Computed values

| compound | system | theory | remark | initial-state ΔBE(O 1s) vs. the O mean in the defect-free film [eV] | O 1s binding energy shift without final-state effects, relative to the same atom in the absence of the defect [eV] |
|---|---|---|---|---|---|
| amorphous ternary oxide containing indium and zinc in a mole ratio of 1 to 2 | O atom (bonded to 1 In and 3 Zn; 3.95 Å from the defect) at an O vacancy with one H 2.9 Å away (charge -1; as H on metal; the missing O was bonded to 1 In and 3 Zn; the metals nearest to the vacant site are Zn at 1.5 Å, Zn at 1.6 Å, Zn at 1.9 Å, In at 2.7 Å and In at 2.9 Å) | DFT-r2SCAN | not checked against measurements; a learned potential made the glass; metals trap two of the electrons, and in HSE06 such forms are almost never as stable as charge +1; without the cell's charged background, about 0.2 eV higher per unit of positive charge; with the core hole its sign may differ | -0.11 | -0.29 |
| a-In–Ga–Zn–O with cation ratio In:Ga:Zn = 1:4:1 | O atom (bonded to 2 Ga and 1 Zn; 2.69 Å from the defect) at an O vacancy holding one H (charge +1; as H on metal; the missing O was bonded to 1 In and 2 Ga; nearest metals Ga at 1.8 Å, Ga at 1.9 Å, In at 2.4 Å, Ga at 3.2 Å and Ga at 3.5 Å) | DFT-r2SCAN | not checked against measurements; a learned potential made the glass; without the cell's charged background, about 0.2 eV higher per unit of positive charge; with the core hole its sign may differ | -0.46 | 0.14 |
| amorphous ternary oxide containing indium and zinc in a mole ratio of 1 to 3 | O atom (bonded to 1 In and 3 Zn; 2.85 Å from the defect) at an O vacancy holding one H (charge +1; as H on metal; the missing O was bonded to 2 In and 2 Zn; nearest metals Zn at 1.9 Å, Zn at 2.2 Å, In at 2.4 Å, In at 2.4 Å and Zn at 3.1 Å) | DFT-r2SCAN | not checked against measurements; a learned potential made the glass; without the cell's charged background, about 0.2 eV higher per unit of positive charge; with the core hole its sign may differ | 0.66 | 0.39 |
| amorphous ternary oxide containing gallium and zinc in a mole ratio of 1 to 5 | O atom (bonded to 1 Ga and 3 Zn; to 1 Ga and 2 Zn without the defect; 3.43 Å from the defect) at interstitial H (charge -1; as a hydroxyl; nearest metals Zn at 2.4 Å, Zn at 2.6 Å, Zn at 2.7 Å, Zn at 2.7 Å and Zn at 2.7 Å) | DFT-r2SCAN | not checked against measurements; a learned potential made the glass; metals trap two of the electrons, and in HSE06 such forms are almost never as stable as charge +1; includes a lasting rearrangement of the glass; without the cell's charged background, about 0.2 eV higher per unit of positive charge; with the core hole its sign may differ | -0.16 | 0.01 |
| amorphous InGaZnO$_4$ quenched at 3 K/ps | O atom (bonded to 1 In and 3 Zn; 3.94 Å from the defect) at interstitial H (charge -1; as H on metal; nearest metals Ga at 1.8 Å, In at 1.9 Å, Ga at 2.6 Å, In at 2.8 Å and Zn at 3.5 Å) | DFT-r2SCAN | not checked against measurements; a learned potential made the glass; usually not the lowest form at this charge; includes a lasting rearrangement of the glass; without the cell's charged background, about 0.2 eV higher per unit of positive charge; with the core hole its sign may differ | -0.36 | -0.03 |
| amorphous Ga-Zn oxide (Ga:Zn = 2:1) | O atom (bonded to 2 Ga and 1 Zn; 3.09 Å from the defect) at an O vacancy (charge +2; the missing O was bonded to 2 Ga and 1 Zn; nearest metals Ga at 2.3 Å, Zn at 2.3 Å, Ga at 2.4 Å, Ga at 3.1 Å and Ga at 3.4 Å) | DFT-r2SCAN | not checked against measurements; a learned potential made the glass; without the cell's charged background, about 0.2 eV higher per unit of positive charge; with the core hole its sign may differ | 0.07 | -0.25 |
| amorphous ternary oxide containing indium and gallium in a mole ratio of 1 to 5 | O atom (bonded to 2 In and 1 Ga; to 2 In and 2 Ga without the defect; 2.63 Å from the defect) at an O vacancy (charge +2; the missing O was bonded to 3 Ga; nearest metals Ga at 1.6 Å, Ga at 2.0 Å, Ga at 2.1 Å, In at 2.9 Å and Ga at 3.6 Å) | DFT-r2SCAN | not checked against measurements; a learned potential made the glass; without the cell's charged background, about 0.2 eV higher per unit of positive charge; with the core hole its sign may differ | -0.25 | -0.56 |
| amorphous ternary oxide containing gallium and zinc in a mole ratio of 1 to 1 | O atom (bonded to 1 Ga and 2 Zn; 2.52 Å from the defect) at interstitial H (charge -1; as H on metal; nearest metals Ga at 1.6 Å, Zn at 2.2 Å, Ga at 2.5 Å, Zn at 2.9 Å and Zn at 3.0 Å) | DFT-r2SCAN | not checked against measurements; a learned potential made the glass; usually not the lowest form at this charge; without the cell's charged background, about 0.2 eV higher per unit of positive charge; with the core hole its sign may differ | -0.76 | -0.11 |